orthorhombic Bi5InSr2 (#65) | DFT-r2SCAN | calculated density: 8.742 g cm⁻³ | average nearest-neighbor distance: 3.490 angstrom | cell length a: 9.732 angstrom | lattice parameter b: 10.27 angstrom | c-axis lattice parameter: 5.075 angstrom | min. NN distance for Bi: 3.437 angstrom
hexagonal Zr3Hf3GeSi2 (#189) | DFT-r2SCAN | calculated density: 8.843 g cm⁻³ | average nearest-neighbor distance: 2.779 angstrom | cell length a: 7.381 angstrom | c-axis lattice parameter: 3.733 angstrom | mean Zr-site bond distance (CN = 12): 3.053 angstrom
rhombohedral AlPbBa2 (#160) | DFT-r2SCAN | calculated density: 4.671 g cm⁻³ | average nearest-neighbor distance: 3.149 angstrom | cell length a: 4.716 angstrom | c-axis lattice parameter: 28.18 angstrom | mean Pb-site bond distance (CN = 3): 2.855 angstrom
orthorhombic magnesium indium oxide (#64) | DFT-HSE06 | calculated density: 6.117 g cm⁻³ | average nearest-neighbor distance: 2.051 angstrom | cell length a: 5.660 angstrom | lattice parameter b: 11.39 angstrom | c-axis lattice parameter: 5.354 angstrom | mean In-site bond distance (CN = 4): 2.081 angstrom